{"compound": "free-standing rs-AlN(110) (bulk space group Fm-3m, thickness of 16 cation layers)", "system": "without adsorbed species", "method": "one-shot HSE06 on r²SCAN+rVV10 orbitals and geometries", "remark": "not checked against measurements", "surface energy (mean of both faces) [J/m2]": 3.53, "energy relative to the bulk wurtzite (P63mc) phase [meV per cation]": 630.4, "energy of the crystal that it was cut from relative to the bulk wurtzite (P63mc) phase [meV per cation]": 314.4}
{"compound": "(2,4-dimethylpentadienyl)(ethylcyclopentadienyl)ruthenium adsorbed on bare α-MoO3(010)", "system": "coverage 0.77 per nm², intact", "method": "HSE06-D3//r²SCAN+rVV10", "remark": "not checked against measurements; the program warned about an electronic state; electrons probably enter the slab's conduction band, so it's sensitive to the cell and method", "adsorption energy (negative if bound) [eV]": -0.49}
{"compound": "Ni(tmeda) adsorbed on Si-terminated NiSi2(111)", "system": "tmeda: tetramethylethylenediamine", "method": "rev-vdW-DF2", "shortest bond from adsorbate Ni to surface Si [Å]": 2.26, "shortest bond from adsorbate Ni to surface Ni [Å]": 2.62, "shortest bond from adsorbate N to surface Si [Å]": 2.33, "Ni-N bond length within the adsorbate [Å]": 2.13, "longest C-N bond length within the adsorbate [Å]": 1.50, "C-C bond length within the adsorbate [Å]": 1.53}
{"compound": "Ca/Ta co-substituted wurtzite GaN with cation-site fractions of 25% Ca and 12.5% Ta", "system": "unstressed single-domain crystal, disorder represented by a single Ga30Ca12Ta6N48 quasirandom cell", "method": "DFT (r2SCAN)", "remark": "not checked against measurements", "piezoelectric constant e31 [C/m²]": -0.63, "piezoelectric constant e15 [C/m²]": -0.36, "piezoelectric constant e31,f of a clamped film [C/m²]": -0.67}
{"compound": "elementary step Mo(N(CH3)2)4* → Mo(CH3NCH2)(N(CH3)2)3* + H* on the B-covered Mo(110) surface (24.0 B atoms nm⁻²)", "system": "slab area 1.75 × 10⁻¹⁴ cm² per cell", "method": "RPBE//rev-vdW-DF2", "remark": "the search may have missed a lower arrangement of the layer; the clean surface's value is doubtful; the clean surface's cell may differ in width", "energy of the transition state less that on the clean surface, both relative to the gas [eV]": 0.23}
{"compound": "aqueous [RuO(HO2)2(O2)(H2O)] complex", "system": "trigonal bipyramidal, triplet, ligand bound by 3 O, protonated at O ×2; ligand, in any protonation state: peroxide", "method": "ωB97M-V/SMD//B3LYP-D4 with no outer waters", "remark": "a ligand is largely a radical, so the oxidation state is only formal", "intrinsic atomic orbital charge on Ru [e]": 1.60, "mean intrinsic atomic orbital charge per HO2 ligand [e]": -0.35, "intrinsic atomic orbital charge on the O2 ligand [e]": -0.56, "intrinsic atomic orbital charge on the water ligand [e]": 0.16, "intrinsic atomic orbital charge on the oxo ligand [e]": -0.49, "intrinsic atomic orbital charge on the most positive H [e]": 0.436}
{"compound": "IGZO", "space_group": "P2/m", "system": "aluminum–zinc defect pair (AlGa–ZnGa), Ga and Zn ordered in rows, charge 0, spin 1/2, about Cs symmetry, nucleus: O with 1 Al at 1.84 Å and 2 Zn at 2.09 to 2.10 Å, with the most spin", "method": "hybrid DFT (HSE06)", "isotropic ¹⁷O hyperfine coupling a [MHz]": -52.6, "axial ¹⁷O hyperfine coupling b (A∥ = a + 2b) [MHz]": -118, "quadrupole coupling eQVzz/h of ¹⁷O [MHz]": -12.3, "field-gradient asymmetry η": 0.08, "net spin on the atom (in its Voronoi cell) [electrons]": 0.763, "net s spin on the atom (in its PAW sphere) [electrons]": 0.012}
{"compound": "α-cristobalite SiO2(101) with 4.9 single silanols per nm²", "system": "C atom (in C7H20HfN3; bonded to 3 H and C; one of 2 alike) of the adsorbed product of the step O-Hf(NEtMe)3* + MeNH2 → O-Hf(NHMe)(NEtMe)2* + HNEtMe (earlier: Hf(NEtMe)4 binds at O-H and loses NEtMe as HNEtMe), coverage 0.61 per nm²", "method": "r²SCAN on r²SCAN+rVV10 geometries", "remark": "the product may have lower forms", "Bader charge of C (ground state) [e]": 0.06, "Bader charge of C (with the core hole, counting its charge) [e]": -1.07, "adsorbate's gain of Bader electrons with the core hole (which overstates the charge transfer)": 0.05, "range of the initial-state C 1s shifts over the like atoms (highest less lowest) [eV]": 0.22}
{"compound": "the gas-phase oxidative addition W(CO)5 + HCl → WHCl(CO)5", "method": "ωB97X-D3(BJ)", "activation entropy at 298 K and 1 bar (from separated reactants, singlet path) [J/(mol K)]": -131.6, "zero-point contribution to the activation enthalpy (from separated reactants, singlet path) [kJ/mol]": -2.0}
{"compound": "H-transfer step from adsorbed HCHO to the Ni(111) surface, HCHO* → HCO* + H*", "method": "harmonic transition-state theory on optB88-vdW//rev-vdW-DF2", "remark": "the same calculation in rev-vdW-DF2 missed its lab check on barriers", "log10 of the forward rate constant in s⁻¹ (200 °C)": 10.2, "log10 of the forward rate constant in s⁻¹ (300 °C)": 10.8, "log10 of the forward rate constant in s⁻¹ (400 °C)": 11.2, "log10 of the backward rate constant in s⁻¹ (300 °C, per site at unit coverages)": 6.7, "log10 of the reaction probability per collision from the gas (300 °C)": 0.0}
{"compound": "180° ferroelectric domain wall parallel to (010) in the polar orthorhombic (Pca2_1) phase of HfO2", "system": "tetragonal pattern unchanged across the wall, polar layers staggered by half a cell, nonpolar axes a and b strained by -3% and 0%, respectively", "method": "HSE06 on r²SCAN+rVV10 geometries", "remark": "not checked against measurements", "wall energy [mJ/m²]": 349.1, "barrier for the whole wall to move one step (with oxygen staying in its cation tetrahedron) [mJ/m²]": 94.9}
{"compound": "copper dialuminide", "space_group": "I4/mcm", "system": "silver replacing aluminum (AgAl)", "method": "LAK + defect scattering theory", "remark": "not checked against measurements", "residual resistivity in the dilute limit (averaged over directions) [μΩ cm per at.%]": 4.25}
{"compound": "gaseous tetrakis(tert-butoxo)titanium (Ti(OtBu)4)", "system": "C atom (bonded to O and 3 C; one of 4 alike), free molecule", "method": "HSE06 ΔSCF on r²SCAN+rVV10 geometries", "core-level C 1s binding energy (from the vacuum level, calibrated to one measured line) [eV]": 291.84, "core-level C 1s binding-energy shift (relative to C bonded to 4 H in gaseous CH4) [eV]": 0.99}
{"compound": "the gas-phase reaction BMeCl2 → BMeCl + Cl", "method": "a collision-limit estimate on ωB97M(2)//PBE0-D3(BJ)", "remark": "not checked against measurements", "log10 of an upper bound on the high-pressure rate constant in s⁻¹ (200 °C)": -38.7, "log10 of an upper bound on the high-pressure rate constant in s⁻¹ (300 °C)": -28.9, "log10 of an upper bound on the high-pressure rate constant in s⁻¹ (400 °C)": -22.0}
{"compound": "O-transfer step from adsorbed WO2F to the W(110) surface, WO2F* → WOF* + O*", "method": "optB88-vdW//rev-vdW-DF2", "remark": "this method puts whole depositions too far uphill", "reaction energy (each species adsorbed separately) [eV]": -0.70}
{"compound": "[Pd(C3H4N2)(OH)(H2O)2]⁺ cation in water", "system": "square planar, singlet, ligand bound by 1 ring N, protonated at ring N; ligand, in any protonation state: imidazole", "method": "ωB97M-V/SMD//B3LYP-D4 with no outer waters", "intrinsic atomic orbital charge on Pd [e]": 0.95, "intrinsic atomic orbital charge on the imidazole ligand [e]": 0.31, "mean intrinsic atomic orbital charge per water ligand [e]": 0.16, "intrinsic atomic orbital charge on the hydroxide ligand [e]": -0.59, "intrinsic atomic orbital charge on the most positive H [e]": 0.444}
{"compound": "damiaoite (PtIn2)", "method": "DFT (r2SCAN)", "lattice constant a [Å]": 6.4052, "experiment": "a = 6.366 Å (cubic)"}
{"compound": "clean GaN(000-1) with a 2×2 Ga-adatom reconstruction", "system": "reaction AlCl3(g) → AlCl2* + Cl* (dissociative adsorption; AlCl2 goes to the N rest atom and Cl to the Ga adatom) at an adatom and the nearest rest atom (bare Ga and bare N), slab model with a 1.05 nm² lateral cell", "method": "r²SCAN+rVV10", "Bader charge of the reacting N atom at the transition state [e]": -1.94, "Bader charge of the reacting Ga atom at the transition state [e]": 1.64, "Bader charge of the reacting Al atom at the transition state [e]": 2.44, "Bader charge of the reacting Cl atom at the transition state [e]": -0.62}
{"compound": "Si dangling bond (back-bonded to one Ge, one O and one Si) with added H near the interface between HfO2/SiO2 and Si0.5Ge0.5(001) strained to the Si lattice", "system": "0.4-Å depth in Si0.5Ge0.5 relative to interface 4, where the lower (001) face of Si0.5Ge0.5 meets SiO2", "method": "hybrid DFT (HSE06)", "remark": "one site in one model; a lower structure may be missing; this method missed its lab check", "passivation reaction energy (negative if exothermic) exchanging atoms with H2 molecules (Fermi level at mid-gap of Si0.5Ge0.5) [eV]": -1.37}
{"compound": "gas-phase dissociative ionization e⁻ + n-C3F7OCF=CF2 → CF2OCFCF2⁺ + C2F5 + 2 e⁻", "system": "parent molecule: perfluoro(propyl vinyl ether)", "method": "PBE0-D3(BJ)//ωB97X-D3(BJ)", "thermochemical threshold energy at 0 K [eV]": 11.56}
{"compound": "Re2Al", "space_group": "I4/mmm", "system": "randomly placed Al vacancies, 6.2 per 100 lattice sites, or 19% of the Al sites, atoms at rest, averaged over directions", "method": "PBEsol + Kubo-Greenwood", "remark": "not checked against measurements; a cell changed shape, which a film might not allow", "residual resistivity [μΩ cm]": 52.4, "residual resistivity per defect concentration [μΩ cm per % of sites]": 8.5}
{"compound": "a-SiBCN (8 at.% H, Si28B24N54C8H10 supercell)", "system": "one CO molecule, at the bottleneck in one glass model, encircled by 3 Si, 4 B, 1 C and 6 N atoms, centred 1.56 Å from the closest atom of the undistorted host, tightest contact 1.86 Å from guest O to host H", "method": "r²SCAN+rVV10", "remark": "not checked against measurements; the glass is a bond-switching model; for the intact gas, which may also react with the glass", "barrier to permeation (highest point of the easiest path through the glass, relative to the free gas) [eV]": 1.69, "barrier to diffusion (highest point of the easiest path through the glass, relative to the lowest site) [eV]": 2.11, "zero-point correction to the barrier to permeation [eV]": 0.07}
{"compound": "reaction cyclo[C(CH2CH3)CH2CH2CHCH]* → EtCpH* + H* on Rh(211)", "system": "EtCpH: 1-ethylcyclopentadiene", "method": "harmonic transition-state theory on RPBE//rev-vdW-DF2", "log10 of the forward rate constant in s⁻¹ (200 °C)": 10.4, "log10 of the forward rate constant in s⁻¹ (300 °C)": 10.8, "log10 of the forward rate constant in s⁻¹ (400 °C)": 11.1, "log10 of the backward rate constant in s⁻¹ (300 °C, per site at unit coverages)": 6.8}
{"compound": "aqueous cleavage of the Hf-O bond of Hf(OH)3-OSi(OH)3 (a cluster model of a silicate of Hf) by water", "system": "+3 explicit H2O, pure H2O, hydrolysis", "method": "ωB97M-V/SMD//B3LYP-D4", "remark": "this method missed its lab check; the change with temperature is unreliable; the metal has fewer neighbors than in many solids, so may react far more easily than its film; the metal may hold too few waters; ωB97M-V's barriers on metals are below measured ones; forms with a further bridge, which can be much lower, were left out", "Gibbs energy barrier at 80 °C (largest rise from the reactants or any minimum reached first) [kJ/mol]": 55.7, "log10 of the Eyring rate per bond in s⁻¹ (80 °C, in pure water)": 4.6, "Gibbs energy barrier at 160 °C (largest rise from the reactants or any minimum reached first) [kJ/mol]": 57.7, "log10 of the Eyring rate per bond in s⁻¹ (160 °C, in pure water)": 6.0}